| compound | space group | theory | energy of formation [eV/atom] |
|---|---|---|---|
| NiGa2ZrN4 | P31m | DFT (r2SCAN) | -0.76 |
| trigonal InGaS | P3m1, #156 | r2SCAN+rVV10 | -0.32 |
| Ta5Ge | Pm | DFT (r2SCAN) | -0.16 |
| hexagonal CrNb4Se8 | P63/mmc, #194 | r2SCAN+rVV10 | -1.05 |
| triclinic YZnGaO4 | P1, #1 | DFT (r2SCAN) | -2.60 |
| monoclinic Sn2VO3(BO3) | Pc, #7 | r2SCAN+rVV10 | -2.17 |
| orthorhombic CrRu6Ga4Al | Immm, #71 | DFT (r2SCAN) | -0.36 |
| As2TeSeS | P21/c | optB86b-vdW | -0.09 |
| triclinic Bi2VO4 | P-1, #2 | r2SCAN+U+rVV10 | -1.71 |
| monoclinic PdGa2Se4 | C2/m, #12 | r2SCAN+rVV10 | -0.59 |
| tetragonal BaAcTiS4 | P4/nmm, #129 | hybrid DFT (HSE06) | -2.08 |
| orthorhombic Ti5W | Cmmm, #65 | DFT (r2SCAN) | 0.07 |
| hexagonal CsVF3 | P63/mmc, #194 | DFT (r2SCAN) | -3.05 |
| tetragonal ZrV2O4 | P4122, #91 | r2SCAN+U | -2.76 |
| monoclinic Si2O3NH | P21, #4 | r2SCAN+rVV10 | -2.25 |
| rhombohedral Ta4C3 | R-3m, #166 | DFT (r2SCAN) | -0.70 |